When Al1 Co2 Y2 (space group Immm) is calculated with r2SCAN meta-GGA, the average vacancy-set energy is 1.68 eV.
We ran r2SCAN meta-GGA on Ga6 Y1 (space group P4/nbm) and found that its average vacancy-set energy is 0.47 eV.
When Al3 Co2 La3 (space group C2/m) is calculated with r2SCAN meta-GGA, the average vacancy-set energy is 1.39 eV.
We ran r2SCAN meta-GGA on Ti2GeSi3 (space group Pmmn) and found that its average vacancy-set energy is 0.63 eV.
We ran r2SCAN+rVV10 on rocksalt ErBi and found that its average vacancy-set energy is 2.69 eV.
When Cu1 Sb3 Ti5 (space group P6_3/mcm) is calculated with r2SCAN+rVV10, the average vacancy-set energy is 1.46 eV.
When ScMoSi (space group Pnma) is calculated with r2SCAN meta-GGA, the average vacancy-set energy is 3.08 eV.
We ran r2SCAN+rVV10 on Ca3 Rh1 Sb2 (space group Pnma) and found that its average vacancy-set energy is 1.74 eV.
We ran r2SCAN+rVV10 on MgSb2 (space group Immm) and found that its average vacancy-set energy is 0.63 eV.
We ran r2SCAN meta-GGA on Fe2 La1 Si2 (space group I4/mmm) and found that its average vacancy-set energy is 2.20 eV.
We ran r2SCAN meta-GGA on Gd1 Ge2 Mn2 (space group I4/mmm) and found that its average vacancy-set energy is 1.54 eV.
We ran r2SCAN meta-GGA on Ni2 Si2 Zr1 (space group I4/mmm) and found that its average vacancy-set energy is 1.80 eV.
When Ir7 Lu1 (space group Fm-3m) is calculated with r2SCAN meta-GGA, the average vacancy-set energy is 1.75 eV.
We ran r2SCAN+rVV10 on Ag1 Bi1 Pd2 (space group Fm-3m) and found that its average vacancy-set energy is 0.55 eV.
We ran r2SCAN meta-GGA on Co5 Ga3 (space group Cmmm) and found that its average vacancy-set energy is 0.59 eV.
When Ga1 Ge2 Np1 (space group P4/mmm) is calculated with r2SCAN meta-GGA, the average vacancy-set energy is 1.03 eV.